First-principles data

1. monoclinic PtPdSe4 (space group P2_1/c): r²SCAN+rVV10 (remark: without LO-TO splitting) ω_max(Γ) 266 cm-1
2. hexagonal CsLiS (space group P-6m2): MACE-MPA-0 (machine-learned potential) bulk modulus B 25 GPa
3. rhombohedral Mo2VC2 (space group R-3m): HSE06 hybrid DFT DOS near E_F (about ±0.2 eV) 0.381 states/eV per atom
4. TiNbRu3Ga (space group Amm2), +3% uniaxial strain along [001], other dimensions held: r2SCAN meta-GGA (remark: without LO-TO splitting) ω_max(Γ) 267 cm-1
5. monoclinic BaMgSn2Te4 (space group P2/m): r2SCAN meta-GGA avg. NN distance at the Mg site (6 neighbors) 3.149 Å
6. 33R-silicon carbide (space group R3m), +1% isotropic strain within the (11-20) plane: DFT (PBEsol) a 3.099 Å, c-axis lattice parameter 83.92 Å, density ρ 3.168 g/cm3, average nearest-neighbor distance 1.891 Å, minimum first-shell distance around C 1.890 Å, d_max from C to its first coordination shell 1.910 Å; vs experiment: unstrained SiC (2H wurtzite, P63mc): density 3.2 g/cm³ (single crystal, X-ray density, X-ray diffraction); unstrained SiC (33R, R3m): a = 3.08, c = 83.1 Å
7. monoclinic ordered Sc2P0.5As0.5Bi (space group P2/m): HSE06 hybrid DFT polycrystalline transverse sound velocity 2.716 km s⁻¹, Debye temperature Θ_D from the average sound velocity 316.1 K
8. cubic BeZn3Te4 (space group P-43m), -3% isotropic strain within the (001) plane: TM strain energy 12.77 meV per atom, average in-plane stress (tensile positive) -2.485 GPa
9. monoclinic Rb2N2F (space group C2/m): AM05 DOS near E_F (about ±0.4 eV) 0.423 states/eV per atom
10. tetragonal Cd4SbAsI2 (space group I-4): DFT (PBEsol) CBM effective mass 0.07 m_e
11. tetragonal ZrTi2B2 (space group I4/mmm): r2SCAN meta-GGA out-of-plane (c-axis) ρλ product 7.950 10⁻¹⁶ Ω m²
12. tetragonal BiAlO2S (space group P4mm): DFT-LDA (remark: without LO-TO splitting) ω_max(Γ) 583 cm-1
13. hexagonal Ti3FeIrGa3 (space group P-6): BEEF-vdW average volume per atom 15.3 Å³ per atom
14. trigonal ordered Sc0.5In0.25Ga0.25N (space group P3m1), +1.6% [0001] uniaxial strain, lateral dimensions fixed: DD-r²SCANH theoretical direct band gap 2.563 eV
15. hexagonal AuCoSe2 (space group P6_3/mmc), same cell size and shape as AuCoS2: HSE06 hybrid DFT (remark: without LO-TO splitting) ω_max(Γ) 414 cm-1
16. Ti2S (space group P-3m1): GFN1-xTB (tight binding) DOS near E_F (about ±0.2 eV) 2.703 states/eV per atom, ⟨v_F⟩ 0.674 10⁵ m/s
17. SrSnO3 (space group Cmcm), +1.6% uniaxial strain along [100]: rigid-ion Morse (force field) strain energy 2.801 meV per atom, σ_uniaxial (tensile > 0) 4.177 GPa
18. triclinic ZnAsSe2S (space group P-1): r²SCAN+D4 formation energy per atom -0.30 eV per atom
19. orthorhombic Pt5Tl (space group Cmmm): r2SCAN meta-GGA formation energy per atom -0.02 eV per atom
20. TiPt2Cu (space group I4/mmm): PET-OMAD-S (machine-learned potential) average volume per atom 14.0 Å³ per atom
21. orthorhombic NbRhCo2Ni2 (space group Imm2): PBEsol+DMFT theoretical band-gap energy 0.00 eV
22. tetragonal CdZnGeSe4 (space group I-4), under uniaxial strain of -1.2% in the [100] direction: r2SCAN meta-GGA average volume per atom 25.6 Å³ per atom
23. monoclinic Sn2TiSe4S2 (space group C2/m): r²SCAN+D3(BJ) density ρ 5.104 g/cm3, average nearest-neighbor distance 2.562 Å, a 13.59 Å, cell parameter along the b axis 3.692 Å, c-axis lattice parameter 8.994 Å, β angle of the conventional unit cell 106.4 °
24. α-PbO2-type tin dioxide, +2.4% isotropic strain within the (001) plane: DFT (PBEsol) (remark: doubtful) total (electronic + ionic) dielectric constant 13.8; vs experiment: unstrained SnO2 (cassiterite, P42/mnm): static permittivity 14 (natural mineral grains)
25. TiTaHfRu3 (space group P3m1), on the lattice of TiTaNbRu3: DFT (PBEsol) out-of-plane (c-axis) ρλ product 11.80 10⁻¹⁶ Ω m²
26. trigonal SiRu2O6 (space group P-31m): DFT-LDA (remark: doubtful) average volume per atom 8.9 Å³ per atom
27. hexagonal BeZn2SeTe2 (space group P6_3mc): DFT (PBEsol) bulk modulus B 57 GPa
28. LaHS2 (space group P21/m): r²SCAN+D3(BJ) formation energy per atom -1.72 eV per atom
29. tetragonal MnZnCo2Se4 (space group P-42m): HSE06 hybrid DFT magnetic moment per atom 1.38 Bohr magnetons per atom
30. monoclinic ordered LaGaTe0.5Se1.5 (space group Pm): PET-OMAD-S (machine-learned potential) lowest Γ-point phonon frequency excluding acoustic modes (imaginary reported as negative) 37.42 cm-1
31. orthorhombic ordered Sr2In0.5Ga2.5Si (space group Imm2): r2SCAN meta-GGA density ρ 4.679 g/cm3, average nearest-neighbor distance 2.754 Å, a 4.305 Å, cell parameter along the b axis 19.15 Å, c-axis lattice parameter 7.490 Å, avg. NN distance at the Sr site (12 neighbors) 3.457 Å
32. hexagonal ordered Nb2In0.5Ga0.5C (space group P-6m2): DFT (PBEsol) bulk modulus B 183 GPa